Calculated properties

Calculations on the (110) face of LiBeIrCu (F-43m, cubic) (7.8 Å slab) with r²SCAN yield a density of states within about 0.2 eV of the Fermi level of 0.270 states/eV per atom.
With GGA-PBEsol, we obtain for Ge3Sn2SiN8 (Pm, monoclinic) a bulk modulus of 118 GPa.
Calculations on ordered Ba0.5Ca0.5Sb2 (Pm, monoclinic) with revPBE+D3(BJ) yield a density of states within about 0.4 eV of the Fermi level of 0.286 states/eV per atom.
With GGA-PBEsol, we obtain for MgCdZnS3 (C2221) a mean distance from Mg to its 4 nearest neighbours of 2.433 Å.